As4Br3P3, neutral point defect V(As) (next to 1 As and 4 Br) in a sheet, vs. pure elements, 30 atoms/cell | DFT (PBE) (remark: doubtful) | formation energy 1.08 eV
Sc2InAlO6 in R3, neutral O interstitial, 40-atom cell, from the pure elements | DFT (r2SCAN) | formation energy 1.68 eV
wurtzite GaN in P63mc, neutral Ga vacancy, 36-atom cell, Ga-rich | DFT (PBEsol) (remark: doubtful: it includes the strain energy of another functional's geometry) | formation energy 7.78 eV
AlB2N2P in Cm, No. 8, neutral point defect V(Al), vs. pure elements, 36 atoms/cell | r2SCAN+D3(BJ) | formation energy 6.10 eV
Mo4S3Se4Te in Cm, No. 8, neutral point defect Se(S) (site 3 of 3), vs. pure elements, 24 atoms/cell | PBE+D3(BJ) | formation energy 0.53 eV
ordered In0.5Al0.5N in Pmn21, No. 31, neutral point defect In(i), vs. pure elements, 32 atoms/cell | DFT (PBE) | formation energy 7.54 eV
ordered Hf0.75Ti0.25O2 in P-43m, No. 215, neutral point defect V(O) (4-fold site), vs. pure elements, 24 atoms/cell | MACE-MPA-0 (machine-learned potential) | formation energy 5.18 eV
Cd5S2SeTe2 in Cm, No. 8, neutral point defect V(S) (site 2 of 2), vs. pure elements, 30 atoms/cell | DFT-LDA | formation energy 3.37 eV